DFT results

Compound  Space group  Case  Theory  Remark  Result  lab value
Sc2CoGa  P4/mmm  -  LDA  without LO-TO splitting  highest phonon wavenumber at q = 0 (without LO–TO splitting) 276 1/cm  -
Sc4ZrAg5  P4/mmm  -  vdW-DF-cx  doubtful: it includes the strain energy of another functional's geometry  formation energy -0.23 eV atom⁻¹  -
Ga2AlB3N6  P-62m  -  PET-OMat-S+D3(BJ) (machine-learned potential)  -  cell volume per atom 12.8 Å^3/atom  -
La2Li3AlGe4  P-4m2  on the lattice of La2Li3AlSn4  SCAN+rVV10  -  DOS near E_F (about ±0.2 eV) 0.128 states/eV per atom  -
ZrSe  P6_3/mmc  -  RPA@PBEsol  doubtful: it includes the strain energy of another functional's geometry  formation energy -1.48 eV atom⁻¹  -
TaNb2MoC4  P1  Cm order  LDA  doubtful: the cells may differ in a second way, such as a distortion that only some of them made, so their differences needn't come from the stated change  DOS near E_F (about ±0.4 eV) 0.323 states/eV per atom  -
ordered Mg0.25Cd0.5Zn0.25Se  P1  -  PET-OMAD-S+D3(BJ) (machine-learned potential)  -  bulk elastic modulus 56 GPa  -
C17H22B10  P-1  at 1 GPa  rVV10  doubtful  directionally averaged hole effective mass (harmonic mean) 3.335 mₑ  -
IrCo2  P-3m1  +0.8% biaxial strain in the (0001) plane  r²SCAN+rVV10  -  calculated band-gap energy 0.00 eV  -
MoMn3Pd12  P4/mmm  at 1.5 GPa  r²SCAN  -  DOS near E_F (about ±0.4 eV) 0.685 states/eV per atom; DOS spin polarization near E_F 0.34 %; largest atomic spin magnetic moment 4.135 μ_B  -
Hf4TiMo  Amm2  -  PET-OMat-S (machine-learned potential)  without LO-TO splitting  highest phonon wavenumber at q = 0 (without LO–TO splitting) 173 1/cm  -
Ta3MoW2C3  P3m1  -  r²SCAN  -  cell volume per atom 13.1 Å^3/atom  -
Mo2SnGe  R3m  -  vdW-DF3-opt2  doubtful: it includes the strain energy of another functional's geometry  formation energy 0.26 eV atom⁻¹  -
ScTi3Bi2P2  P3m1  -  PET-MAD-S 1.6 (machine-learned potential)  -  cell volume per atom 19.5 Å^3/atom  -
WNb2Co  R-3m  -  PBEsol+DMFT  -  largest long-lived d-shell local moment in the paramagnetic state 0.513 μ_B; instantaneous d-shell moment (maximum over sites) 1.735 μ_B; quasiparticle mass enhancement 1.424  -
alpha-quartz SiO2  P3221  +1.5% shear strain between [0001] and [11-20]  MACE-MPA-0 (machine-learned potential)  -  ΔE vs. the undeformed cell 0.492 meV per atom; τ 0.782 GPa  -
BiSbSTe2  Cm  -  GGA-PBEsol  -  DOS near E_F (about ±0.2 eV) 0.124 states/eV per atom  -
Hf3FeNi2  P4/mmm  -  PET-OMat-S (machine-learned potential)  -  bulk elastic modulus 147 GPa  -
Ca3Mg2Li2P4  P-3m1  -  GGA-PBEsol  -  frequency of the lowest Γ-point optical mode (negative values denote imaginary frequencies) 96.77 1/cm; optical absorption threshold at 10 per micron 2.240 eV; R at 589 nm 36.15 %; index of refraction at 589 nm 3.994; k (589 nm) 0.286; index of refraction at 193 nm 1.229  -
ordered InAs0.4Sb0.6  Imm2  -  PET-OMAD-S (machine-learned potential)  -  frequency of the lowest Γ-point optical mode (negative values denote imaginary frequencies) 38.62 1/cm  -
MgYCu4  F-43m  -  PET-MAD-S 1.6 (machine-learned potential)  -  cell volume per atom 15.3 Å^3/atom  -
NbO  Pm-3m  +1.5% uniaxial strain along [111]  rMGGAC  -  DOS near E_F (about ±0.2 eV) 0.345 states/eV per atom  -
As2Te5  C2/m  -  vdW-DF2  -  calculated band-gap energy 0.00 eV  -
AlN  -  +3.38% shear strain between [11-20] and [1-100]  HSE06+BSE  -  index of refraction at 589 nm (excitons included) 2.212  unstrained AlN (P63mc): refractive index = 2.11 (at 1550 nm, 300 K)
Ca2CdO3  P-3m1  -  r²SCAN  -  electron effective mass m* 0.41 mₑ  -
ordered Hf0.25Ti0.75O2  Immm  -  PBEsol+U  -  calculated minimum direct energy gap 2.620 eV  -
RbKNaAs  P6_3mc  -  PET-MAD-S 1.6 (machine-learned potential)  without LO-TO splitting  highest phonon wavenumber at q = 0 (without LO–TO splitting) 159 1/cm  -
bromoform (CHBr3)  P6_3  -  SevenNet-l3i5+D3(BJ) (machine-learned potential)  -  frequency of the lowest Γ-point optical mode (negative values denote imaginary frequencies) 23.48 1/cm  -
inverse perovskite Ti3InN  -  -2.4% biaxial strain in the (111) plane  mBEEF  -  cell volume per atom 14.3 Å^3/atom  -
zinc-blende Si0.5Ge0.5  -  -  r²SCAN  -  directionally averaged hole effective mass (harmonic mean) 0.157 mₑ  -
Ca2TaPbO6  R3  -  MACE-MPA-0 (machine-learned potential)  -  Hill shear modulus 40.17 GPa; Young's modulus (Voigt–Reuss–Hill average) 107.0 GPa; elastic stiffness coefficient c11 195.5 GPa; elastic stiffness coefficient c12 100.9 GPa; elastic stiffness coefficient c13 70.27 GPa; elastic stiffness coefficient c33 124.3 GPa  -
Y4Ir3Au  P4/mmm  +2% uniaxial strain along [100]  GGA-PBEsol  doubtful  DOS near E_F (about ±0.2 eV) 0.464 states/eV per atom  -